DFT results

We ran HSE06-D3(BJ)//r2SCAN+rVV10 on the reaction Cu(TMEDA)* + Cl* → Cu vacancy + CuCl(TMEDA)(g) (TMEDA = tetramethylethylenediamine) at a top Cu atom (originally bonded to 3 Cl) on CuCl(110) (in-plane supercell area: 1.60 nm2) (remark: not checked against measurements; the whole slab distorted, so it may not be the real surface) and found that its desorption energy of the etch product is 1.97 eV.
When the reaction Hf(CH3COO)4* → Hf vacancy + Hf(CH3COO)4(g) at a top Hf atom (originally bonded to 6 F; already out on the surface, 6.3 Å from its lattice site) on fluorinated m-HfO<sub>2</sub>(-111) with 18.3 F/nm² (reconstructed surface, 1.31 nm² cell) is calculated with rev-vdW-DF2//r2SCAN+rVV10 (remark: not checked against measurements; crowded by its periodic images; includes a rearrangement of the surface; the surface has many rebuilt forms, and lower ones may exist; the surface is metastable, as it has a lower form), the desorption energy of the etch product is 3.51 eV.
We ran ωB97M-V//r2SCAN+rVV10 on the reaction Al(CF3COO)* + 2 F* → AlF2(CF3COO)(g) at the added Al atom (originally bonded to 5 F) on α-AlF<sub>3</sub>(01-12) decorated with a single added AlF<sub>3</sub> unit (in-plane supercell area: 1.92 nm2) (remark: not checked against measurements; a state may be metastable) and found that its desorption energy of the etch product is 3.34 eV.
When the reaction AlCl3(CH3CN)2* + 3 H* (on O) → Al vacancy holding 3 H + AlCl3(CH3CN)2(g) at a top Al atom (originally bonded to 3 O) on unmodified α-Al<sub>2</sub>O<sub>3</sub>(0001) surface (in-plane supercell area: 1.37 nm2) is calculated with rev-vdW-DF2//r2SCAN+rVV10 (remark: not checked against measurements; a state may be metastable; crowded by its periodic images), the desorption energy of the etch product is 2.81 eV.